First-principles data

[r²SCAN] Ni13Ga9 in C2/m, (021) surface plane, spin-paired calculation: E_surf = 1.87 J/m^2
[r²SCAN] olivine-type Mg2SiS4, (100) surface plane: E_surf = 0.47 J/m^2
[r²SCAN] Rh16Pt7Ge in Cm, (10-1) surface: E_surf = 2.40 J/m^2
[r²SCAN] Zr4CoPd in I422, (111) surface: E_surf = 1.82 J/m^2
[r²SCAN] Zr3NiB3 in Cmcm, (021) surface plane, spin-paired calculation: E_surf = 2.27 J/m^2
[r²SCAN] MgPd5Sb in P4/mmm, (112) surface: E_surf = 1.26 J/m^2
[r²SCAN] Sc3ZrO in P4/mmm, (112) surface: E_surf = 1.34 J/m^2
[r2SCAN+D4] NbIrMoS7 in C2/m, (100) surface plane: E_surf = 0.22 J/m^2
[r²SCAN] CaNiAs in I4_1md, (103) surface plane, spin-paired calculation: E_surf = 1.16 J/m^2
[r2SCAN+rVV10] TlGaTe2 in I4/mcm, (110) surface (remark: may be polar): E_surf = 0.60 J/m^2
[r2SCAN+rVV10] Sr2(O2)F2 in C2/m, (11-1) surface plane: E_surf = 0.60 J/m^2
[r²SCAN] Lu3AlO6 in R-3, (21-34) surface: E_surf = 1.49 J/m^2
[r²SCAN] BaSrHfZrO6 in F-43m, (100) surface: E_surf = 1.20 J/m^2
[r²SCAN] GeSiS4 in I-4, (001) surface: E_surf = 0.62 J/m^2
[GGA-PBEsol] Hf5Zr2N2 in C2/m, (31-1) surface: E_surf = 2.01 J/m^2
[r²SCAN] YCu3Ni4O12 in Im-3, (211) surface plane: E_surf = 1.58 J/m^2
[r²SCAN] ZrTaOs in Imma, (101) surface plane: E_surf = 2.72 J/m^2
[r2SCAN+rVV10] Ta4BTe8 in Pbam, (100) surface: E_surf = 0.44 J/m^2
[r²SCAN] CuIn3P2Te2 in Fmm2, (112) surface plane: E_surf = 0.51 J/m^2
[r²SCAN] Ag16Zn8ZrSi7Se32 in I-4, (100) surface plane (remark: perhaps lowered by a distortion): E_surf = 0.82 J/m^2
[r2SCAN+rVV10] monoclinic VTe2 in C2/m, (20-1) surface plane: E_surf = 0.23 J/m^2
[r2SCAN+rVV10] 8H-SiC in P6_3mc, (11-20) surface plane: E_surf = 3.35 J/m^2 [experiment: SiC (hexagonal, P63mc): mean surface energy 3 J/m²]
[r²SCAN] MnSnTeO6 in P321, (11-20) surface plane (remark: may be polar): E_surf = 1.31 J/m^2
[r²SCAN] Sr3CaTi4O12 in P4/mmm, (201) surface plane: E_surf = 1.32 J/m^2
[r²SCAN] LuFe2Si2 in I4/mmm, (103) surface plane: E_surf = 1.71 J/m^2
[r²SCAN] Nd5Si3C in P6_3/mcm, (20-21) surface plane (remark: perhaps lowered by a distortion): E_surf = 0.87 J/m^2
[r2SCAN+rVV10] BaZn2Sb2 in Pnma, (111) surface plane: E_surf = 0.69 J/m^2
[r²SCAN] Zn16Si16Sb31N in C2, (40-1) surface plane: E_surf = 0.64 J/m^2
[r2SCAN+rVV10] Hg2SnSiP4 in I-4, (112) surface plane: E_surf = 0.84 J/m^2
[r2SCAN+rVV10] La5Si3 in P6_3/mcm, (10-12) surface plane: E_surf = 0.96 J/m^2
[r²SCAN] ThFe5Al7 in Imm2, (001) surface: E_surf = 1.70 J/m^2
[r²SCAN] MnCo4Ga5 in P4/mmm, (100) surface plane: E_surf = 1.99 J/m^2